Q: What does HSE06 on r2SCAN geometries give for an O atom (bonded to 1 In, 1 Ga and 2 Zn; 3.02 Å from the defect) at an O vacancy (charge 0; the missing O was bonded to 1 In and 3 Zn; nearest metals Zn at 1.7 Å, Zn at 1.9 Å, In at 2.0 Å, Zn at 2.5 Å and Ga at 3.5 Å) in amorphous InGaZnO4 (remark: such values missed their lab check; a learned potential made the glass; it may ionize in a larger cell; the sign means little, as η is near 1)?
A: The electric quadrupole coupling constant C_Q of the O-17 nucleus is -3.78 MHz.